Calculated properties

At the r2SCAN on HSE06 geometries level, a complex of manganese replacing gallium and beryllium replacing gallium in α-GaN (charge -1, spin 2, about Cs symmetry, nucleus: Ga with 4 N at 1.93 to 1.95 Å, 3.19 Å from the atom with the most spin, mean of 2 alike) (remark: the isotropic part lacks core polarization; in a test radical the isotropic part was over 25% off the all-electron value) shows an isotropic ⁶⁹Ga hyperfine coupling a of 12.8 MHz and an axial ⁶⁹Ga hyperfine coupling b (A∥ = a + 2b) of 0.76 MHz.
According to r2SCAN on HSE06 geometries, a complex of hydrogen in an interstitial position and zinc replacing aluminum in corundum (Al₂O₃) (charge +1, spin 1/2, about C1 symmetry, nucleus: O with 3 Al at 1.87 to 1.90 Å and 1 Zn at 2.23 Å, 2.63 Å from the atom with the most spin) (remark: in a test radical the isotropic part was over 25% off the all-electron value) has an isotropic ¹⁷O hyperfine coupling a of -9.00 MHz and an axial ¹⁷O hyperfine coupling b (A∥ = a + 2b) of -7.91 MHz.
At the LAK on r2SCAN geometries level, an O atom (bonded to 1 In and 2 Ga; to 1 In and 3 Ga without the defect; 2.21 Å from the defect) at an O vacancy (charge +2; the missing O was bonded to 1 In and 2 Ga; nearest metals Ga at 2.1 Å, Ga at 2.2 Å, In at 2.9 Å, In at 3.3 Å and Ga at 3.4 Å) in non-crystalline In-Ga oxide of metal composition In:Ga = 1:2 (remark: such values missed their lab check; a learned potential made the glass) shows a quadrupole coupling C_Q of ¹⁷O of -3.49 MHz.
According to RPBE//r2SCAN+rVV10, the removal of one surface atom as SiI(g) on silicon (100) surface, initially bare with p(2×2) buckled dimers, with 6.8 × 10¹⁴ I atoms/cm² adsorbed (periodic surface cell, 1.18 nm² in area) (remark: not checked against measurements; an upper bound) has a removal energy (at the easiest site found, with any ligands taken from the surface) of 3.94 eV.